Computed values

* amorphous form of InGaZnO₄, O atom (bonded to 2 In, 1 Ga and 1 Zn; 2.74 Å from the defect) at interstitial H (charge +1; as a hydroxyl; nearest metals Ga at 2.5 Å, In at 2.7 Å, In at 2.8 Å, Ga at 3.1 Å and In at 3.1 Å): DFT-r2SCAN (remark: such values missed their lab check; a learned potential made the glass) ¹⁷O quadrupole coupling C_Q (eQV_zz/h) 2.03 MHz, quadrupolar asymmetry parameter ηQ 0.68